First-principles data

DFT-r2SCAN gives CrSn2O6 (P42/mnm, #136) ([110] axis strained uniaxially by -1.6%) a magnetic moment of 0.22 μB/atom.
DFT-HSE06 predicts that Co2PdPtNi5 (P-1, #2) (ordered P-1 structure with 0% unlike-atom pairs) has a magnetic moment of 1.01 μB/atom.
PBEsol+SOC predicts that VZr2S3Se3 (R3) has a magnetic moment of 0.12 μB/atom.
DFT-HSE06 gives LaMnSiN (P4/nmm, #129) (ferromagnetically ordered) a magnetic moment of 0.70 μB/atom.
DFT-PBEsol predicts that GdSH (P-6m2, #187) has a magnetic moment of 2.33 μB/atom.
r²SCAN-L gives CoAu3 (I4/mmm, #139) (remark: not the ground state) a magnetic moment of 0.49 μB/atom.
SCAN gives Hf2Mn4Al3 (P-3m1, #164) (constrained to the Ti2Mn4Al3 lattice) a magnetic moment of 0.33 μB/atom.
DFT-PBEsol predicts that MnCoPd2Ni8 (P-1, #2) ((001) plane strained biaxially by +0.8%) has a magnetic moment of 0.90 μB/atom.